{"compound": "wurtzite GaN", "system": "N monovacancy next to Ca substituting for Ga, charge +1, spin 1/2, about Cs symmetry, nucleus: N with 4 Ga at 1.90 to 1.97 Å, 1.9 Å from the atom with the most spin, mean of 2 alike", "method": "HSE06", "¹⁴N Fermi contact hyperfine constant [MHz]": 6.81, "axial part b of the ¹⁴N hyperfine interaction (A∥ = a_iso + 2b) [MHz]": 1.71, "¹⁴N nuclear quadrupole coupling constant [MHz]": 0.77, "EFG asymmetry (Vxx − Vyy)/Vzz": 0.44, "spin density integrated over the atom's Voronoi cell [electrons]": 0.033, "s-orbital spin population in the atom's PAW sphere [electrons]": 0.003}